DFT results

crystal & case & theory & remark & result \\
\hline
amorphous InZnO_x (In/Zn = 1/5) & In atom (neighbours O at 2.18, 2.18, 2.19, 2.19, 2.21 and 2.27 Å; nearest metal Zn at 3.11 Å; 6.16 Å from the defect) at an O vacancy holding one H (charge 0; as H on metal; the missing O was bonded to 1 In and 3 Zn; nearest metals Zn at 1.9 Å, Zn at 2.2 Å, Zn at 2.2 Å, In at 2.7 Å and Zn at 3.1 Å) & HSE06 on r2SCAN geometries & a learned potential made the glass; it may ionize in a larger cell; this form is never the stable one in HSE06 & net s spin on the atom (in its PAW sphere) 0.002 electrons; net p spin on the atom (in its PAW sphere) 0.001 electrons; net d spin on the atom (in its PAW sphere) 0.001 electrons \\
amorphous GaZnO_x (Ga/Zn = 1/5) & O atom (neighbours Ga at 1.89 Å (which has 3 O), Zn at 2.01 Å (4 O), Zn at 2.03 Å (4 O), Zn at 2.03 Å (4 O); 3.18 Å from the defect) at an O vacancy holding one H (charge 0; as H on metal; the missing O was bonded to 2 Ga and 1 Zn; nearest metals Ga at 1.8 Å, Ga at 1.8 Å, Zn at 1.9 Å, Zn at 3.3 Å and Zn at 3.4 Å) & HSE06 on r2SCAN geometries & a learned potential made the glass; it may ionize in a larger cell; this form is never the stable one in HSE06 & net s spin on the atom (in its PAW sphere) 0.006 electrons; net p spin on the atom (in its PAW sphere) 0.052 electrons \\
amorphous indium gallium zinc oxide with an atomic ratio of In:Ga:Zn = 3:1:2 & O atom (neighbours Ga at 1.85 Å (which has 4 O), In at 2.13 Å (3 O), In at 2.14 Å (5 O); 3.47 Å from the defect) at an O vacancy holding one H (charge 0; as H on metal; the missing O was bonded to 2 In and 1 Ga; nearest metals Ga at 1.8 Å, In at 2.4 Å, In at 2.5 Å, Ga at 3.1 Å and Zn at 3.2 Å) & HSE06 on r2SCAN geometries & a learned potential made the glass; it may ionize in a larger cell; this form is never the stable one in HSE06 & net s spin on the atom (in its PAW sphere) 0.012 electrons; net p spin on the atom (in its PAW sphere) 0.047 electrons \\
amorphous GaZnO_x (Ga/Zn = 2/1) & Zn atom (neighbours O at 1.89, 1.98, 2.01 and 2.18 Å; nearest metal Zn at 2.92 Å; 4.2 Å from the defect) at an O vacancy holding one H (charge 0; as H on metal; the missing O was bonded to 2 Ga and 1 Zn; nearest metals Ga at 1.8 Å, Ga at 1.8 Å, Zn at 2.2 Å, Ga at 3.0 Å and Zn at 3.1 Å) & r²SCAN & a learned potential made the glass; this form is never the stable one in HSE06 & net s spin on the atom (in its PAW sphere) 0.004 electrons; net p spin on the atom (in its PAW sphere) 0.000 electrons; net d spin on the atom (in its PAW sphere) 0.004 electrons \\